Calculated properties

Co3NiSiPb [P3m1], -0.5% uniaxial strain along [0001] by MACE-MPA-0 (machine-learned potential) -> average volume per atom 13 Å^3/atom